(2×1)-reconstructed Si(100) with one H on every dimer atom after H→F exchange of 3.4 per nm², removal of one surface atom as SiF2(g), 1.18 nm² surface cell by rev-vdW-DF2//r²SCAN+rVV10 (remark: not checked against measurements; an upper bound) -> lowest-energy removal cost among the sites examined, any ligands taken off the surface 4.63 eV
Si0.5Ge0.5(100)-(2×1), with one H on each dimer atom, after adsorbing 6.5 O per nm², removal of one surface atom as GeH(g), 1.23 nm² cell by rev-vdW-DF2//r²SCAN+rVV10 (remark: not checked against measurements; a rebuilt layer, which a real surface needn't reach; an upper bound; one random arrangement of the alloy) -> lowest-energy removal cost among the sites examined, any ligands taken off the surface 4.45 eV